Computed values

When TcCl2F2 (Immm) is calculated with r2SCAN+rVV10, the electron DOS mass mde is 11 m_0, the 300 K effective density of conduction-band states NC is 9.2e+20 per cm³, the ΔE to next CB (same spin) is 0.00 eV, the effective mass of holes is 2.6 m_0, the hole density-of-states effective mass is 2.4 m_0 and the VB effective density of states at 300 K is 9.2e+19 per cm³.

We ran r²SCAN on tetragonal Ga7AuCa2 (P-4m2) and found that its plasma frequency is 4.85 eV, its square root of the mean-square Fermi velocity is 8.81 ×10⁵ m/s, its λ × ρ0 is 19.5 ×10⁻¹⁶ Ω m², its lowest plasma frequency ωp is 2.45 eV, its maximum Drude plasma frequency is 5.68 eV and its ρ0λ along the best axis is 14.6 ×10⁻¹⁶ Ω m².

We ran r²SCAN on triclinic Al4Ga2Ag3 (P-1) and found that its interband ε2 at 0.5 eV is 195, its interband ε2 at 0.75 eV is 96, its interband ε2 at 1 eV is 54, its interband ε2 at 1.25 eV is 35, its interband ε2 at 1.5 eV is 26 and its interband ε2 at 2 eV is 20.

When trigonal PdAg2Cs3F9 (P-3m1) is calculated with r²SCAN, the electron effective mass m* is 0.94 m_0.